## bismuth niobium vanadium oxide (Bi$_{3}$Nb$_{12}$VO$_{36}$) (space group P1, no. 1)
r2SCAN meta-GGA results
remark: the magnetic order is undecided
largest atomic moment: 1.50 μB
magnetisation: 0.03 T
lead of parallel spins over the best other order: 0.0 meV per magnetic atom